According to r2SCAN, Cd substituting for Ru at the I2 intrinsic stacking fault on (0001) in Ru (P63/mmc) (remark: this method missed its lab check; the reference site may not be converged) has a Δγ per 1% of sites (dilute random solution estimate) of -39.4 mJ/m².
At the r2SCAN on HSE06 geometries level, Si on Ga's site next to interstitial O in InGaZnO4 (P2/m) (Ga and Zn ordered in rows, charge 0, spin 1/2, about C1 symmetry, nucleus: O with 1 Si at 1.70 Å and 1 Zn at 1.93 Å, part of the defect and with the most spin) (remark: this charge is never the stable one) shows an e²qQ/h for ¹⁷O of -7.32 MHz and a local spin population from Voronoi analysis of 0.496 electrons.
At the LAK on r2SCAN geometries level, a Ga atom (neighbours O at 1.83, 1.85 and 1.92 Å; nearest metal Ga at 2.79 Å; 1.84 Å from the defect) with the most spin in its sphere at an O vacancy holding one H (charge 0; as H on metal; the missing O was bonded to 2 Ga and 1 Zn; nearest metals Ga at 1.6 Å, Ga at 1.8 Å, Zn at 2.2 Å, Ga at 2.9 Å and Ga at 3.1 Å) in amorphous Ga-Zn mixed oxide with a molar Ga-to-Zn ratio of 5:1 (remark: a learned potential made the glass; it may ionize in a larger cell; this form is never the stable one in HSE06) shows a s-projected atomic spin population (PAW sphere) of 0.160 electrons, a p-orbital spin population in the atom's PAW sphere of 0.118 electrons and a d contribution to the atomic spin moment inside the PAW sphere of 0.005 electrons.
At the B2GP-PLYP-D3(BJ)//ωB97X-D3(BJ) level, the gas-phase ion-pair formation e⁻ + SnCl2(SMe2) → SnCl(SMe2)⁺ + Cl⁻ + e⁻ (remark: not checked against measurements) shows a 0 K thermochemical limit for the reaction of 6.64 eV.